{"compound": "nickel disilicide", "space_group": "Fm-3m, no. 225", "system": "vacancy-assisted Pt migration, on Si's site, paired with a vacancy of Si", "method": "optB86b-vdW on r2SCAN geometries", "remark": "the same calculation in r2SCAN missed its lab check; a lower, disordered structure isn't counted; may not be converged with the cell's size; an upper bound", "Ea for diffusion at constant cv [eV]": 1.94}
{"compound": "hafnium carbide", "space_group": "Fm-3m, no. 225", "system": "vacancy-assisted Ga migration, on C's site, paired with a vacancy of C", "method": "r2SCAN", "remark": "this method missed its lab check", "Ea for diffusion at constant cv [eV]": 3.27}
{"compound": "trimolybdenum silicide", "space_group": "Pm-3n, no. 223", "system": "vacancy-assisted Zn migration, on Mo's site, paired with a vacancy of Mo", "method": "optB86b-vdW on r2SCAN geometries", "remark": "the same calculation in r2SCAN missed its lab check; an upper bound", "Ea for diffusion at constant cv [eV]": 1.71}
{"compound": "Ti₂CN", "space_group": "I4₁/amd, no. 141", "system": "diffusion of Ti-site Ca via Ti vacancies, an ordered alloy", "method": "optB86b-vdW on r2SCAN geometries", "remark": "the same calculation in r2SCAN missed its lab check", "Ea for diffusion at constant cv [eV]": 4.37}
{"compound": "dimolybdenum carbide", "space_group": "Pbcn, no. 60", "system": "vacancy-assisted Ge migration, on Mo's site, paired with a vacancy of Mo, axes a < c < b", "method": "r2SCAN", "remark": "this method missed its lab check", "Ea for diffusion at constant cv [eV]": 2.29}
{"compound": "zirconium diboride", "space_group": "P6/mmm, no. 191", "system": "vacancy-assisted In migration, on Zr's site, paired with a vacancy of Zr", "method": "optB86b-vdW on r2SCAN geometries", "remark": "the same calculation in r2SCAN missed its lab check; may not be converged with the cell's size", "Ea for diffusion at constant cv [eV]": 5.03}
{"compound": "Ni2Al3", "space_group": "P-3m1", "system": "Pd migration by the vacancy mechanism, on Al's site, paired with a vacancy of Al", "method": "r2SCAN", "remark": "this method missed its lab check", "Ea for diffusion at constant cv [eV]": 0.87}
{"compound": "Al₃Ru₂", "space_group": "I4/mmm, no. 139", "system": "vacancy-assisted W migration, on Al's site, paired with a vacancy of Al", "method": "RPBE on r2SCAN geometries", "remark": "the same calculation in r2SCAN missed its lab check", "Ea for diffusion at constant cv [eV]": 1.25}
{"compound": "AlTiN₂", "space_group": "I4₁/amd, no. 141", "system": "diffusion of N-site Ga via N vacancies, an ordered alloy", "method": "RPBE on r2SCAN geometries", "remark": "the same calculation in r2SCAN missed its lab check", "Ea for diffusion at constant cv [eV]": 2.43}
{"compound": "trinickel silicide", "space_group": "Pm-3m, no. 221", "system": "vacancy-assisted Cr migration, on Ni's site, paired with a vacancy of Ni", "method": "RPBE on r2SCAN geometries", "remark": "the same calculation in r2SCAN missed its lab check; an upper bound", "Ea for diffusion at constant cv [eV]": 0.85}
{"compound": "tantalum nitride", "space_group": "P-6m2, no. 187", "system": "vacancy-assisted Pd migration, on N's site, paired with a vacancy of N", "method": "optB86b-vdW on r2SCAN geometries", "remark": "the same calculation in r2SCAN missed its lab check", "Ea for diffusion at constant cv [eV]": 2.80}
{"compound": "niobium disilicide", "space_group": "P6₂22, no. 180", "system": "vacancy-assisted vanadium migration, on Nb's site, paired with a vacancy of Nb", "method": "r2SCAN", "remark": "this method missed its lab check; an upper bound", "Ea for diffusion at constant cv [eV]": 4.88}
{"compound": "ditungsten carbide", "space_group": "P-31m, no. 162", "system": "vacancy-assisted K migration, on W's site, paired with a vacancy of W", "method": "r2SCAN", "remark": "this method missed its lab check", "Ea for diffusion at constant cv [eV]": 2.60}
{"compound": "nickel monoaluminide", "space_group": "Pm-3m, no. 221", "system": "vacancy-assisted Cr migration, on Ni's site, paired with a vacancy of Ni", "method": "RPBE on r2SCAN geometries", "remark": "the same calculation in r2SCAN missed its lab check; an upper bound", "Ea for diffusion at constant cv [eV]": 2.39}
{"compound": "zirconium carbide", "space_group": "Fm-3m, no. 225", "system": "vacancy-assisted Ti migration, on Zr's site, paired with a vacancy of Zr", "method": "RPBE on r2SCAN geometries", "remark": "the same calculation in r2SCAN missed its lab check; a lower path may be missing", "Ea for diffusion at constant cv [eV]": 4.46}
{"compound": "TiRu", "space_group": "Pm-3m, no. 221", "system": "vacancy-assisted Hf migration, on Ti's site, paired with a vacancy of Ti", "method": "r2SCAN", "remark": "this method missed its lab check", "Ea for diffusion at constant cv [eV]": 2.67}
{"compound": "molybdenum mononitride", "space_group": "Pnma, no. 62", "system": "vacancy-assisted Sn migration, on Mo's site, paired with a vacancy of Mo, axes b < c < a", "method": "r2SCAN", "remark": "this method missed its lab check; the perfect host can distort, which makes this less sure; a structure wasn't relaxed in its final electronic state", "Ea for diffusion at constant cv [eV]": 1.85}
{"compound": "titanium diboride", "space_group": "P6/mmm, no. 191", "system": "vacancy-assisted Ge migration, on Ti's site, paired with a vacancy of Ti", "method": "r2SCAN", "remark": "this method missed its lab check; may not be converged with the cell's size", "Ea for diffusion at constant cv [eV]": 3.99}